{"compound": "BaCuAs2O7", "space_group": "P21/c", "method": "r²SCAN and HSE06", "static k value": 8}